Calculated properties

At the r²SCAN level, a Ca–B defect pair (Ca_Ga–B_Ga) in wurtzite gallium mononitride (charge -1, Cs symmetry, local vibrational mode: the 7th highest of 8 found about its light atoms, in a phonon gap) (remark: the structure may be metastable in r2SCAN) shows a mode kinetic energy fraction on the defect B of 0.22, a KE(N)/KE(mode) for N at 1.56 Å from defect B (higher ratio of 2 such atoms) of 0.14, a kinetic energy distribution (KED) fraction for the more weakly contributing of 2 N atoms located 1.56 Å from the defect B of 0.13, a kinetic energy distribution (KED) fraction for one nitrogen atom in the vicinity of the defect of 0.13, a fractional contribution to the kinetic energy of the mode from one nitrogen atom located 1.46 Å from the defect boron of 0.12 and a kinetic energy distribution (KED) fraction for one calcium atom in the vicinity of the defect of 0.08.

According to r²SCAN on r²SCAN+rVV10 geometries, a Cl atom (bonded to Ti, and to Co of the surface; one of 2 alike) of intact adsorbed TiCl4 on bare Co(0001) slab (surface coverage 1.19 nm⁻²) has a Bader charge on Cl in the ground state of -0.61 e, a q_Bader(Cl) with the core hole (hole charge included) of -0.04 e and a screening electrons gained by the adsorbate with the core hole (Bader count, which overstates charge transfer) of 0.64.

According to r²SCAN+rVV10, a shorted capacitor of wurtzite ZnO (0001) between NiAl(110) electrodes (8 cation planes thick, CsCl-type NiAl strained to fit the film, abrupt single-domain model) (remark: this method missed its lab check; carriers spilled into the film in r2SCAN+rVV10, so barriers and fields reflect a pinned band edge, not the interface; includes any change in the interface's bonding) has a ΔΦB for electrons (P away from electrode − P toward electrode) of -1.11 eV and a λ_eff of -0.054 Å.

According to ωB97M-V/SMD//B3LYP-D4, H3PO4-aided hydrolysis (aq) of Si-O in SiF2-O, ring SiF2O(SiH2O), strained SiO2 cluster model (associative pathway, 3 additional explicit waters, etchant concentration 1 mol/L) (remark: this method missed its lab check) has a free energy of the pre-reaction complex with respect to the isolated reactants at 25 °C of 29.7 kJ mol⁻¹, a relative Gibbs energy of the intermediate adduct (25 °C, separated reactants taken as zero) of -26.9 kJ mol⁻¹ and a ΔG of the product complex vs. separated reactants (25 °C) of -104.6 kJ mol⁻¹.

According to PBE0-D3(BJ)/SMD//B3LYP-D4, H3PO4-induced splitting of Si(OH)2F-OSi(OH)3 (SiO2 model cluster) at its Si–O bond under aqueous conditions (1 extra explicit H2O, etchant concentration 1 mol/L, stepwise via adduct) (remark: this method missed its lab check) has a Gibbs energy of activation at 25 °C taken as the largest increase from the reactants or any preceding minimum of 58.5 kJ mol⁻¹ and a common logarithm of the transition-state theory (TST) rate per bond per second in 1 molar etchant at 25 °C of 2.5.

At the HSE06 on r²SCAN geometries level, Si-site Zr at a perfect (undissociated) screw dislocation in cubic elemental silicon (Fd-3m) (Burgers vector 1/2⟨110⟩, line along ⟨110⟩, core structure: glide set, reconstructed with a double period, one defect per 15.4 Å of line) (remark: the same calculation in r2SCAN missed its lab check) shows a binding energy to the dislocation in charge state 0 (positive = attractive) of 1.96 eV.

According to harmonic transition-state theory on RPBE//rev-vdW-DF2, the reaction Ru(cyclo[C(C(CH3)2)CHCHC(CH3)CHCH])* → Ru* + cyclo[C(C(CH3)2)CHCHC(CH3)CHCH]* on Ru(10-11) (remark: an adsorbate's ring lies on the surface, and has nearly left its metal) has a log10(kf/s⁻¹) at 200 °C of -2.6, a log10(kf/s⁻¹) at 300 °C of 0.0 and a log10(kf/s⁻¹) at 400 °C of 1.8.

At the HISS level, a Si vacancy near the interface of SiO2 on Si(001) under 1.5% biaxial tension (2.1 Å into the Si from interface 1, at a site bonded to 4 Si) (remark: one site in one model; the defect moves or rebonds away from this site; includes a wider rearrangement of the stack; its rebonding leaves an atom further out short of a bond; the same calculation in HSE06 missed its lab check) shows an Et − Ev (0/-1), Si of 0.78 eV.

At the LDA level, polar orthorhombic ZrO2 (space group 29) with a cation-site Ce fraction of 12.5% (in-plane lattice fixed to the polar phase's (001) plane at -2% biaxial strain, most stable orientation of this phase, one Zr28Ce4O64 special quasirandom structure) (remark: not checked against measurements) shows a shortest lattice parameter of the pseudocubic cell of 4.967 Å, a second-longest pseudocubic lattice parameter of 5.138 Å and a longest pseudocubic lattice constant of 5.273 Å.

According to RPBE-D3//r²SCAN+rVV10, OH adsorbed on fluorinated hexagonal La2O3(0001), with 15.0 F per nm² (coverage 0.83 per nm², intact) (remark: not checked against measurements; one of several forms of this termination; the surface is metastable, as it has a lower form; a bond of the surface opens) has an electronic adsorption energy ΔE_ads, exothermic negative of -1.47 eV.

At the HSE06 level, a Ge–Ca defect pair (Ge_Y–Ca_Y) in cubic yttrium sesquioxide (charge +1, spin 1/2, on the Y site with 6 O at a mean 2.28 Å and the Y site with 6 O at a mean 2.28 Å, about C1 symmetry, nucleus: Y with 6 O at 2.24 to 2.36 Å, 4.95 Å from the atom with the most spin) (remark: the isotropic part lacks core polarization) shows a smallest-magnitude principal component of A(⁸⁹Y) of -0.28 MHz, a ⁸⁹Y principal hyperfine coupling constant (intermediate in magnitude) of -0.29 MHz and a ⁸⁹Y principal hyperfine coupling constant (largest in magnitude) of -1.99 MHz.

At the PBEsol level, a V adatom on Ag(111) (remark: the same calculation in r2SCAN+rVV10 missed its lab check on metal adatoms) shows an adsorption energy referenced to the isolated gas-phase atom (negative if bound) of -2.696 eV.

According to HISS, an O-site vacancy near the SiO2 (nitrided)/SiC (4H, polar faces) interface (0.4 Å into the amorphous SiO2 from interface 1, the Si face, (0001), of 4H-SiC against nitrided SiO2, total charge 0, reaction: Si-Si + NH3 → Si-NH2 + H-Si) (remark: one path at one site in one model; an end point may not be fully relaxed; may include a change elsewhere in the stack; the path dips below its start; not checked against measurements) has an initial-state energy relative to the isolated neutral site and gas-phase NH3 of 0.21 eV.

At the harmonic transition-state theory on rev-vdW-DF2 level, the reaction MoH2(EtCp)2* → MoH2(cyclo[C(CHCH3)CHCHCHCH])(EtCp)* + H* on Mo(110) precovered with 9.1 O per nm² (slab area 1.75 × 10⁻¹⁴ cm² per cell) (remark: this method missed its lab check on clean surfaces' barriers; an adsorbate's ring lies on the surface, and has nearly left its metal; may be too fast, as any rise to the separated fragments isn't counted) shows a log10(kf/s⁻¹) at 200 °C of 8.7, a log10(kf/s⁻¹) at 300 °C of 9.3 and a log10(kf/s⁻¹) at 400 °C of 9.7.

According to transition-state theory with Eckart tunneling on ωB97M-V//ωB97X-D3(BJ), the gas-phase oxidative addition IrCl(CO)3 + CH3OH → IrH(CH3O)Cl(CO)3 (remark: this method missed its lab check on rates; may be far slower at low pressure) has a common logarithm of the limiting high-pressure reaction probability per collision at 100 °C of -27.4, a common logarithm of the limiting high-pressure reaction probability per collision at 200 °C of -22.8, a common logarithm of the limiting high-pressure reaction probability per collision at 300 °C of -19.6 and a common logarithm of the limiting high-pressure reaction probability per collision at 400 °C of -17.4.

At the binary-encounter-Bethe (BEB) theory on G0W0 levels//ωB97X-D3(BJ) level, gaseous SiHMe2 (name: hydridodimethylsilicon) (remark: not checked against measurements) shows an electron energy at which the ionization cross section peaks of 64 eV.